Simulation summary

HSE06 on r2SCAN+rVV10 geometries predicts that an unsupported 6-cation-layer ZrO2 (100) slab cleaved from the monoclinic P21/c phase (both in-plane lattice parameters strained by -3%, bare faces) (remark: not checked against measurements) has a surface energy γ (mean of both faces, relative to the equally strained crystal) of 1.71 J m⁻², a relative energy (unstrained monoclinic P21/c bulk taken as zero) of 537.7 meV per cation, a total energy of the uncleaved crystal at matching strain relative to that of undeformed monoclinic bulk (space group P21/c) of 73.6 meV per cation and an absolute vacuum-level difference between the two surfaces of 0.00 eV.
HSE06 on r2SCAN+rVV10 geometries gives a free-standing (001) film of 6 cation layers cut from polar orthorhombic (Pca21) HfO2 (polar axis c, with 3 H2O taken up on each face and 1 × (H⁺ taken off on the positive face and H⁺ added on the negative face) per 26 Å² cell) (remark: not checked against measurements) a surface energy γ (mean of both faces, relative to the crystal and free H2O at 0 K) of -0.38 J m⁻², a ΔE vs. bulk m-phase (P21/c) and free H2O at 0 K of -30.4 meV per cation and a polymorph energy of the bulk from which the slab was cut, measured from the monoclinic (P21/c) bulk of 72.4 meV per cation.
PBEsol on r2SCAN+rVV10 geometries gives a free-standing (101) film of 6 cation layers cut from rutile (P42/mnm) TiO2 (2×1 cell, with 2 × (O replaced by NH) on each face per 50 Å² cell) (remark: not checked against measurements) a surface energy γ (mean of both faces, relative to the crystal and free NH3 and H2O at 0 K) of 1.36 J m⁻² and a ΔE_rxn of the bare slab with NH3, evolving H2O, per O exchanged for NH (negative if exothermic) of 0.363 eV.
r2SCAN+rVV10//rev-vdW-DF2 predicts that the (10-12) surface of WAl5 (No. 182) (outer planes as cut: Al2/AlW/Al2/Al2 at depths of 0.0/0.5/1.0/1.5 Å) (remark: not checked against measurements) has a surface energy γ (at mid-range chemical potentials) of 2.34 J m⁻².
r2SCAN+rVV10 predicts that a freestanding (001)-oriented film of θ-phase Al2O3 (C2/m, 6 cation layers thick) (indexed on a 11.8 × 2.9 × 5.6 Å cell, 2×1 cell, with 2 × (O replaced by NH) on each face per 34 Å² cell) (remark: not checked against measurements) has a surface energy γ (mean of both faces, relative to the crystal and free NH3 and H2O at 0 K) of 2.93 J m⁻², an energy relative to the bulk α (corundum, R-3c) phase and free NH3 and H2O at 0 K of 597.7 meV per cation, an energy of the crystal that it was cut from relative to the bulk α (corundum, R-3c) phase of 76.9 meV per cation and a ΔE_rxn of the bare slab with NH3, evolving H2O, per O exchanged for NH (negative if exothermic) of 0.215 eV.
LDA on r2SCAN+rVV10 geometries gives an unsupported ultrathin film of rutile-phase SnO2 (P42/mnm) consisting of 6 cation planes parallel to (101) (both in-plane lattice parameters strained by +2%, bare faces) (remark: not checked against measurements) a surface energy γ (mean of both faces, relative to the equally strained crystal) of 1.83 J m⁻², an energy relative to the bulk rutile (P42/mnm) phase without strain of 578.6 meV per cation, an energy of the equally strained crystal that it was cut from relative to the bulk rutile (P42/mnm) phase without strain of 39.0 meV per cation and an absolute vacuum-level difference between the two surfaces of 0.00 eV.
LDA on r2SCAN+rVV10 geometries gives a (110)-cut slab of B1-MgO (Fm-3m) with 12 cationic layers and vacuum on both sides (pristine surface) (remark: not checked against measurements) a surface energy γ (mean of both faces) of 2.55 J m⁻², an energy relative to the bulk rock salt (Fm-3m) phase of 328.6 meV per cation and an absolute vacuum-level difference between the two surfaces of 0.00 eV.
PBEsol on r2SCAN+rVV10 geometries gives a T-phase (P42/nmc) Hf0.5Zr0.5O2 (100) film with 8 layers of metal ions and vacuum on both sides (indexed with a = 3.6 Å, b = 3.6 Å, c = 5.2 Å, Hf and Zr on alternating planes, each surface with 1 × (2 F in place of one O) per 37 Å²) (remark: not checked against measurements; it may have no barrier to the lower form; only metastable) a surface energy γ (mean of both faces, relative to the crystal and free HF and H2O at 0 K) of 0.28 J m⁻², a ΔE vs. bulk m-phase (P21/c) and free HF and H2O at 0 K of 188.0 meV per cation and an absolute vacuum-level difference between the two surfaces of 0.00 eV.
RPBE//rev-vdW-DF2 predicts that the (210) surface of RhAl (No. 221) (outer planes as cut: Rh/Al/Rh/Al at depths of 0.0/0.7/1.3/2.0 Å) (remark: not checked against measurements) has a surface energy γ (at mid-range chemical potentials) of 2.08 J m⁻².
PBEsol on r2SCAN+rVV10 geometries predicts that a free-standing (0001) film of 3 cation layers cut from wurtzite (P63mc) GaN (2×2 cell, with 3 × (F⁻ added on the positive face and H⁺ added on the negative face) per 35 Å² cell) (remark: not checked against measurements) has a surface energy γ (mean of both faces, relative to the crystal and free HF at 0 K) of 0.16 J m⁻² and an energy relative to bulk wurtzite (P63mc) and isolated HF at 0 K of 59.1 meV per cation.
r2SCAN on r2SCAN+rVV10 geometries predicts that a β-Ga2O3(100) slab in vacuum (4 cation layers, bulk space group C2/m) (orientation given in the axes of a 12.2 × 3.0 × 5.8 Å cell, both faces clean) (remark: not checked against measurements) has a surface energy γ (mean of both faces) of 0.67 J m⁻², an energy relative to the bulk β (C2/m) phase of 184.2 meV per cation and an absolute vacuum-level difference between the two surfaces of 0.01 eV.
DFT-PBEsol gives the (221) surface of TiN (Fm-3m) (unreconstructed, vicinal to N-ended (111), lowest-energy edge termination in PBEsol at midway chemical potentials, whose least coordinated atom is N with 3 neighbours, with 0.67 fewer N atoms per period than the crystal and its terraces would have) (remark: not checked against measurements) a surface energy γ (chemical potentials midway between the pure elements' limits) of 3.34 J m⁻².